HISS run on Ir₃MgV₂ in P4/mmm, tetragonal finished: computed E_gap = 0.00 eV
MGGAC run on delafossite CuInO₂ in R3̄m, rhombohedral, Ag_In, site fraction 1/7 finished: total magnetization of the cell = 1.999 μ_B, max. atomic spin moment ms = 0.492 μ_B